Computed values

Within HISS, a (101̄0)-oriented NaYTl₂Cl₆ surface (R3̄) (8.7 Å slab) is found to have a calculated smallest valence-to-conduction band gap at the same k-point of 5.192 eV.

GeBiTe₃ (P2₁/m) was studied in rVV10, where its electronic density of states near the Fermi level (within about 0.2 eV) equals 0.613 states/eV per atom.